Computed values

## cubic ZrTc2 [No. 227]
linear response in r2SCAN results
electron-phonon coupling λ in r2SCAN: 1.77

## LaCuAl4Si2 [P4/mmm]
linear response in r2SCAN results
electron-phonon coupling λ in r2SCAN: 0.60